Computed values

| compound | symmetry | system | functional | result |
|---|---|---|---|---|
| PtRh4Ta5 | P4/mmm, tetragonal | (101)-oriented surface, film 11.2 angstroms in thickness | AM05 | work function Φ 3.78 eV |
| BiSr4P2 | I-42d, tetragonal | Sr-site La, substitution level 1/16 | r²SCAN | mean density of states in a window of roughly ±0.4 eV centred on E_F 0.674 states/eV per atom |